Within DFT-r2SCAN, a (0001) film of Ta2Nb5 (about 13 Å thick ({111} on the underlying cubic axes)) is found to have a workfunction of 3.81 eV.
Within DFT (LDA), Ti_Zr (site 2 of 3) in zirconium sulfide (Zr₂S₃) (space group #163) (1 out of 16) is found to have a DOS near E_F (about ±0.4 eV) of 0.493 states/eV per atom.
Within BEEF-vdW, Co_Mn in rubidium manganese fluoride (Rb₂MnF₅) (space group #123) (1 out of 4) (remark: doubtful: it includes the strain energy of another functional's geometry) is found to have an energy of substitution of 2.83 eV.
The (110) surface of NbCo2Al3 (space group P4/mmm) (6.0 Å film) was studied in MS-PBEl, where its calculated band gap equals 0.00 eV.
the Ru-Rh-Co compound Ru₂Rh₃Co₅ (space group #156) was studied in DFT-r2SCAN, where its length of lattice vector a equals 2.637 angstrom and its cell parameter along the c axis equals 20.68 angstrom.
The (100) surface of MgHf2Ni2 (space group P4/mbm) (10.8 Å film) was studied in DFT-HSE06, where its DOS near E_F (about ±0.2 eV) equals 0.546 states/eV per atom.
Within DFT-r2SCAN, vanadium incorporated on the Nb sublattice in Nb-Ni compound NbNi₅ (space group #216) (1 out of 4) is found to have an energy of substitution of 1.14 eV.
Within r2SCAN+D3(BJ)-ATM, the (110) surface of Ta-W-Mo compound TaW₂Mo (space group #99) (4.5-Å-thick slab) is found to have a workfunction of 4.56 eV.
Within DFT-r2SCAN, a (100) film of HfMo2Ga2 (about 10 Å thick (on the ordered crystal's own axes), with Sn for the outermost Ga) is found to have a DOS near E_F (about ±0.2 eV) of 0.666 states/eV per atom.
V_Sb (q = 0) in a sheet of SbAsO₃ (pure-element reservoirs, 30-atom supercell) was studied in r2SCAN+D3(BJ)-ATM, where its formation energy E_f equals 4.36 eV.
a PbSn₂Se₂Te(11-20) slab (space group #156) (8.6-Å-thick slab) was studied in DFT-HSE06, where its mean NN distance equals 2.820 angstrom, its vertical distance between the film's topmost and bottommost nuclei equals 6.779 angstrom and its shortest nearest-neighbor distance equals 2.732 angstrom.
S_Ni (site 1 of 2) in strontium nickel oxide (SrNi₄O₈) (space group #166) (1 out of 8) was studied in DFT-PBEsol, where its DOS near E_F (about ±0.4 eV) equals 0.488 states/eV per atom, its near-E_F spin polarization equals 46.47 %, its total magnetic moment per cell equals 5.912 μ_B and its largest atomic spin magnetic moment equals 1.209 μ_B.
Ni5GaAs (space group P4/mmm) was studied in r2SCAN+rVV10, where its DOS near E_F (about ±0.4 eV) equals 0.415 states/eV per atom.
Si_Ge in D03 Fe₃Ge (1 out of 8) was studied in r2SCAN+rVV10, where its DOS near E_F (about ±0.4 eV) equals 0.764 states/eV per atom, its near-E_F spin polarization equals -48.21 % and its largest atomic spin magnetic moment equals 2.711 μ_B.
Within r2SCAN+rVV10, the (111) surface of Na2PdH6 (space group Fm-3m) (8.3 Å film) is found to have a calculated band gap of 3.55 eV.
cadmium tin oxide (Cd₂SnO₄) (space group #55) was studied in DFT (LDA), where its calculated largest spacing between adjacent energy levels near the Fermi level equals 0.475 eV and its calculated highest occupied to lowest unoccupied eigenvalue gap equals 0.475 eV.
The (100) surface of copper zinc oxide (Cu₂ZnO₃) (space group #59) (3.9-Å-thick slab) was studied in DFT-PBEsol, where its calculated band gap equals 0.22 eV.
Within WC, Hf substituting for Sc in ScNiZn4 (space group Pmma) (1 in 4) (remark: doubtful: it includes the strain energy of another functional's geometry) is found to have an energy of substitution of 0.35 eV.
Within DFT-PBEsol, the (010) surface of BaO3 (space group Aea2) (3.6 Å film) is found to have a surface formation energy of 0.43 J/m^2.
S substituting for Se in ZnIr2Se4 (space group I41/amd) (1 in 16) was studied in SevenNet-l3i5 (machine-learned potential), where its energy of substitution equals -0.19 eV.
Within SevenNet-l3i5 (machine-learned potential), B_Si (site 2 of 2) in ZrNb₂Si₂C₅ (space group #156) (1 out of 8) is found to have an energy of substitution of 2.38 eV.
Within DFT-r2SCAN, the Mn-Sn compound Mn₃Sn₂ (space group #166) (remark: not the ground state; doubtful) is found to have a shear modulus (VRH average) of 42.22 GPa, a VRH-averaged elastic modulus E of 101.0 GPa, an elastic modulus C11 of 115.6 GPa, an elastic modulus C12 of 37.86 GPa, an elastic modulus C13 of 22.51 GPa and an elastic modulus C33 of 103.7 GPa.
P_O (site 2 of 2) in K₃YB₂O₆ (space group #58) (1 out of 24) was studied in DFT-HSE06 (remark: doubtful), where its calculated largest spacing between adjacent energy levels near the Fermi level equals 2.267 eV.
Within rev-vdW-DF2, zirconium tin telluride (ZrSnTe₄) (space group #36) is found to have an average volume per atom of 31.6 Å³ per atom.
The (001) surface of zirconium silicide (Zr₂Si) (space group #139) (7.6-Å-thick slab) was studied in DFT-r2SCAN, where its DOS near E_F (about ±0.2 eV) equals 1.104 states/eV per atom.
Within DFT-r2SCAN, Ag_Sr in strontium copper oxide (Sr₂CuO₃) (space group #71) (1 out of 10) is found to have a length of lattice vector a of 3.519 angstrom, a unit-cell edge length b of 3.891 angstrom, a cell parameter along the c axis of 12.53 angstrom, a mean distance between the dopant and its 7 nearest neighbours of 2.658 angstrom and a volume change per atom of -1.129 %.
Within HSE03, the (001) surface of V2NiSi2 (space group C2/m) (22.8 Å film) is found to have a DOS near E_F (about ±0.2 eV) of 0.424 states/eV per atom.
The (100) surface of yttrium gallium silicide (Y₂GaSi₂) (space group #71) (6.0-Å-thick slab) was studied in DFT-PBEsol, where its DOS near E_F (about ±0.2 eV) equals 0.718 states/eV per atom.
Within DFT-r2SCAN, Zn2SnGeW2O12 (space group P-3) is found to have a ΔE_mix vs. P-31c ZnSnWO₆ and P-31c ZnGeWO₆ of -0.273 meV/atom.
the Pt-Ag-Cu compound PtAg₄Cu₃ (space group #47) was studied in DFT-PBEsol, where its ΔH_f equals 0.07 eV per atom.
The (110) surface of V3Se4 (space group C2/m) (9.6 Å film) was studied in PET-OMat-S (machine-learned potential) (remark: not the ground state), where its surface formation energy equals 0.65 J/m^2.
a CaMn₂NP(100) slab (space group #63) (3.6-Å-thick slab) was studied in DFT-r2SCAN, where its DOS near E_F (about ±0.2 eV) equals 0.414 states/eV per atom, its near-E_F spin polarization equals 38.26 % and its largest atomic spin magnetic moment equals 3.363 μ_B.